Calculated properties

[DFT (LDA)] ZrV2Ru3(110) surface [P4/mmm], 4.2-Å-thick slab (remark: doubtful: it includes the strain energy of another functional's geometry): surface energy = 2.79 J/m2
[BEEF-vdW] spinel GeCu2O4 [I4_1/amd]: calculated gap between filled and empty levels = 0.135 eV
[MACE-MPA-0 (machine-learned potential)] zirconium diphosphate (ZrP2O7) [Pnnm], As-for-P substitution, on 1 of 8 sublattice sites: substitution energy = 4.02 eV
[r2SCAN+rVV10+SOC] RhZnSb [F-43m], Bi-for-Sb substitution, on 1 of 8 sublattice sites: substitution energy = 0.82 eV
[DFT-HSE06] TaW3S2Se6 [Pm], neutral Se antisite on the W site (site 2 of 3), vs. pure elements, 24 atoms/cell (remark: doubtful: it includes the strain energy of another functional's geometry): formation energy = 4.18 eV
[DFT-PBEsol] IrCo5(010) surface [Cm], 7.6-Å-thick slab: mean distance to the nearest neighbour = 2.394 Å, distance between the film's outermost nuclei = 6.391 Å, shortest distance between two atoms = 2.332 Å
[r2SCAN+rVV10] ordered In1.5Al1.5BN4 [Cmm2], Sn-for-In substitution (site 2 of 2), on 1 of 6 sublattice sites: calculated widest gap near the Fermi level = 0.431 eV, calculated gap between filled and empty levels = 0.138 eV
[BEEF-vdW] 2H-niobium disulphide, Bi-for-S substitution, on 1 of 16 sublattice sites (remark: doubtful: the cells may differ in a second way, such as a distortion that only some of them made, so their differences needn't come from the stated change): density of states within about 0.4 eV of the Fermi level = 0.691 states/eV per atom
[v2-sregTM] MgLa2O4(110) surface [Cmce], 5.0-Å-thick slab: electron affinity = 1.42 eV
[DFT-r2SCAN] HfV3C4 [R-3m]: volume = 9.8 Å³/atom
[DFT-PBEsol] Fe2Co2Ni5Au3 [Cm]: density of states within about 0.4 eV of the Fermi level = 0.919 states/eV per atom, spin polarisation near the Fermi level = -61.24 %, largest spin moment on one atom = 2.816 μB, energy of mixing from FeCoNi4 and FeCoAu4 in the Amm2 structure = 37.41 meV/atom
[DFT-PBEsol] Pt3CuAl2 [P4/mmm], Zn-for-Cu substitution, on 1 of 4 sublattice sites: density of states within about 0.4 eV of the Fermi level = 0.310 states/eV per atom
[mBEEF] Co3Ni(100) surface [Pmmn], 6.0-Å-thick slab (remark: doubtful: it includes the strain energy of another functional's geometry): surface energy = 1.99 J/m2
[SevenNet-0 (machine-learned potential)] Ti2W10Al3Cu [Fmm2]: volume = 15.5 Å³/atom
[HISS] PdNi5(11-20) surface [P-6m2], 7.6-Å-thick slab (remark: doubtful: it includes the strain energy of another functional's geometry): surface energy = 0.79 J/m2
[MACE-MPA-0 (machine-learned potential)] titania (TiO2) [Pnma], (001) slab, 13.6-Å-thick slab (remark: doubtful): surface energy = 0.84 J/m2 [experimental value: TiO2 (rutile, P42/mnm): mean surface energy 2.2 J/m² (calorimetry)]
[r2SCAN+D3(BJ)] germanium(IV) sulfide (GeS2) [P4_2/nmc], C-for-S substitution, on 1 of 16 sublattice sites: calculated widest gap near the Fermi level = 0.836 eV, calculated gap between filled and empty levels = 0.836 eV [experimental value: undoped GeS2 (amorphous): optical gap 3.07 eV]
[DFT-r2SCAN] Cs2TlRuF6(110) surface [Fm-3m], 13.0-Å-thick slab: mean distance to the nearest neighbour = 2.254 Å, distance between the film's outermost nuclei = 11.95 Å, shortest distance between two atoms = 1.952 Å
[DFT-r2SCAN] La2C2O(010) surface [C2/c], 4.3-Å-thick slab: density of states within about 0.2 eV of the Fermi level = 0.427 states/eV per atom
[r2SCAN+D3(BJ)] YAu2Al2 [I4/mmm], (100) surface, 8.2 Å film: surface energy = 1.65 J/m2
[PET-OMat-S (machine-learned potential)] Fe2RhAu [P4/mmm], neutral Au vacancy, vs. pure elements, 32 atoms/cell: formation energy = 2.04 eV
[r2SCAN+rVV10] Ga2NAs(11-20) surface [R3m], 5.4-Å-thick slab (remark: doubtful: it includes the strain energy of another functional's geometry): surface energy = 0.68 J/m2
[DFT-r2SCAN] MnAl2 [Fddd], Si-for-Al substitution, 6.25% Si-doped (remark: doubtful: the cells may differ in a second way, such as a distortion that only some of them made, so their differences needn't come from the stated change): density of states within about 0.4 eV of the Fermi level = 0.469 states/eV per atom, spin polarisation near the Fermi level = -36.77 %, net spin moment of the cell = 17.88 μB, largest spin moment on one atom = 2.562 μB
[DFT-HSE06] Hf4GaGeC2 [P-6m2]: density of states within about 0.4 eV of the Fermi level = 0.265 states/eV per atom
[RS-DDH] ZrAuIn [F-43m]: calculated widest gap near the Fermi level = 0.589 eV, calculated gap between filled and empty levels = 0.589 eV
[DFT-HSE06] Cd3O2S(010) surface [Cc], 17.0-Å-thick slab: electron affinity = 5.07 eV
[DFT-r2SCAN] cesium tin(IV) chloride (Cs2SnCl6) [P-3m1], neutral native Cs interstitial, 27-atom simulation cell: net spin moment of the cell = 1 μB, largest spin moment on one atom = 0.288 μB
[DFT-PBEsol] Sr2GeO4 [P21/m], (010) surface, 14.6 Å film: ionization potential = 5.89 eV
[DFT-HSE06] TaVMo6 [P4/mmm], Hf-for-Ta substitution, on 1 of 4 sublattice sites: density of states within about 0.4 eV of the Fermi level = 0.429 states/eV per atom
[DFT (LDA)] Ge4SiC [I-4m2], Al-for-Ge substitution (next to 2 C and 2 Ge), on 1 of 20 sublattice sites: substitution energy = -0.64 eV
[DFT-r2SCAN] PtAuGa2, thin film exposing the (110) face, around 9 Å in thickness, indices relative to the ordered structure's axes, outermost Ga exchanged for Zn (remark: doubtful): density of states within about 0.2 eV of the Fermi level = 0.251 states/eV per atom
[Stillinger-Weber (force field)] HgZn2SSe2 [I-4m2]: elastic constant C44 = 35.02 GPa, Poisson's ratio (Hill average) = 0.326, longitudinal speed of sound in a polycrystal = 4.138 km/s, transverse speed of sound in a polycrystal = 2.104 km/s, elastic Debye temperature = 245.0 K